First-principles data

| Compound | System | Method | Remark | Result |
|---|---|---|---|---|
| HfSiO4 (amorphous) | reaction Si-O + H2O → Si-OH + H-O of one molecule with one Si-O bond, at the bond with the lowest transition state found | r2SCAN on r2SCAN+rVV10 geometries | barely checked against measurements; a learned potential made the glass; probably about 0.2 eV too low, to judge by coupled cluster on molecules; the search is unsure in glasses with a metal; the attacked bond doesn't fully break; includes the molecule's move from another atom, where it may react more easily | Ea (from the molecule's lowest state next to the bond) 1.36 eV |
| model SiOCH: methylated a-SiO2, 2.8 Si-CH3 nm⁻², 1.4 OH nm⁻² | PH3 adsorbed, 1.45 nm² cell | optB88-vdW//r2SCAN+rVV10 | not checked against measurements; one patch of a glass that a learned potential made; the slab may have a lower form | E_ads of the molecule (negative = bound) -0.50 eV |